Relaxed structures from a DFT study of the aqueous cleavage of the Ga-O bond of Ga(OH)2(H2O)-OSn(OH)3 (a cluster model of an oxide of In, Ga, Zn or Sn, such as IGZO or ITO) by water; 3 further explicit waters, hydrolysis

They can include metastable forms and fragments. Learned potentials proposed many of the starting structures.

The products' complex (1 Ga, 15 H, 11 O and 1 Sn atoms, singlet), relaxed in B3LYP-D4 in a continuum of water:
28
pbc="F F F"
O 2.941 1.004 -1.952
Sn 1.997 0.68 -0.196
O 0.68 0.387 1.546
O 2.794 2.249 0.801
O 0.4 2 -0.895
Ga -2.445 -0.061 -0.162
O -1.993 1.753 -0.128
O -1.585 -0.569 -1.741
O -1.517 -0.919 1.24
O 0.199 -2.896 0.551
O 0.871 -0.927 -1.089
O -4.268 -0.297 -0.088
O 3.264 -0.704 0.553
H 2.78 0.274 -2.569
H 0.485 1.213 2.02
H 2.358 3.077 0.547
H -2.136 2.168 0.735
H -1.926 -1.4 -2.105
H -0.205 -0.123 1.449
H -0.58 1.902 -0.549
H -0.498 -2.288 0.908
H 0.813 -3.041 1.287
H 0.358 2.058 -1.864
H 0.763 -1.718 -0.48
H -4.5 -1.227 0.051
H -0.084 -0.734 -1.412
H 3.066 -0.886 1.485
H -2.033 -0.977 2.058

The reactants' complex (1 Ga, 15 H, 11 O and 1 Sn atoms, singlet), relaxed in B3LYP-D4 in a continuum of water:
28
pbc="F F F"
O 2.518 0.531 0.254
Sn 1.418 -0.668 -0.996
O -0.103 -1.68 -1.95
O 0.213 1.182 -1.485
O 0.125 -0.855 0.737
Ga -1.716 -0.326 0.915
O -2.09 1.015 -0.338
O -2.877 -1.102 2.111
O 2.452 -2.336 -0.475
O -1.065 1.097 2.29
O 1.043 2.393 1.441
O -2.206 -1.777 -0.484
O 2.505 -0.274 -2.675
H 3.295 0.88 -0.211
H -0.225 -1.362 -2.858
H 0.646 1.984 -1.148
H -0.725 1.178 -1.072
H -2.817 -0.682 2.981
H 2.054 -3.122 -0.88
H 1.559 2.776 2.165
H -1.746 1.745 2.53
H -0.258 1.627 1.98
H 0.635 -0.682 1.543
H -2.286 -2.664 -0.099
H -2.723 0.71 -1.005
H -1.427 -1.813 -1.144
H 2.156 0.506 -3.134
H 1.645 1.719 1.007
